Simulation summary

Q: What does r2SCAN+rVV10 give for a freestanding Hf0.5Zr0.5O2 membrane with (-111) faces and 6 cation layers, derived from the monoclinic P21/c polymorph (Hf and Zr in alternate planes, bare, doped with 1 Si for Hf per 44 Å² cell, dopants in the second cation layer) (remark: not checked against measurements)?
A: The average change in bond vectors upon doping, cation layer 1 counted from the surface near the dopants is 0.19 Å, the average change in bond vectors upon doping, cation layer 2 counted from the surface near the dopants is 0.43 Å, the average change in bond vectors upon doping, cation layer 3 counted from the surface near the dopants is 0.16 Å, the average change in bond vectors upon doping, cation layer 4 counted from the surface near the dopants is 0.06 Å, the average change in bond vectors upon doping, cation layer 5 counted from the surface near the dopants is 0.03 Å and the average change in bond vectors upon doping, cation layer 6 counted from the surface near the dopants is 0.02 Å.

Q: What does r2SCAN+rVV10 give for a freestanding HfO2 membrane with (-111) faces and 6 cation layers, derived from the monoclinic P21/c polymorph (bare, 1 Ce substituting Hf per 44 Å² of cell area, dopants in the subsurface cation layer) (remark: not checked against measurements)?
A: The average change in bond vectors upon doping, cation layer 1 counted from the surface near the dopants is 0.04 Å, the average change in bond vectors upon doping, cation layer 2 counted from the surface near the dopants is 0.11 Å, the average change in bond vectors upon doping, cation layer 3 counted from the surface near the dopants is 0.04 Å, the average change in bond vectors upon doping, cation layer 4 counted from the surface near the dopants is 0.01 Å, the average change in bond vectors upon doping, cation layer 5 counted from the surface near the dopants is 0.00 Å and the average change in bond vectors upon doping, cation layer 6 counted from the surface near the dopants is 0.01 Å.

Task: estimate the r2SCAN+rVV10 result for a slab model of the tetragonal HfO2 (101) surface (P42/nmc, free-standing, 6 cation layers) (indexed on a 3.6 × 3.6 × 5.2 Å cell, with 2 H2O taken up on each face, doped with 1 Al for Hf and 1 interstitial H per 45 Å² cell, dopants in the second cation layer at the face with the lower vacuum level before doping) (remark: not checked against measurements; the doped film is only metastable; sensitive to the arrangement of H).
Answer: average bond-vector distortion on doping, cation layer 1 counted from the higher-vacuum-level face of the undoped film 0.02 Å, average bond-vector distortion on doping, cation layer 2 counted from the higher-vacuum-level face of the undoped film 0.07 Å, average bond-vector distortion on doping, cation layer 3 counted from the higher-vacuum-level face of the undoped film 0.22 Å, average bond-vector distortion on doping, cation layer 4 counted from the higher-vacuum-level face of the undoped film 0.37 Å, average bond-vector distortion on doping, cation layer 5 counted from the higher-vacuum-level face of the undoped film 0.53 Å and average bond-vector distortion on doping, cation layer 6 counted from the higher-vacuum-level face of the undoped film 0.62 Å